Simulation summary

Calculations on AcB2C2 (P4/mbm) with PBEsol, at 300 K with vibrations yield an atomic volume at 300 K with phonon contributions (PBEsol) of 12.29 Å3/atom. With PBEsol, at 300 K with vibrations, we obtain for LaTh (Fd-3m) an atomic volume at 300 K with phonon contributions (PBEsol) of 31.82 Å3/atom.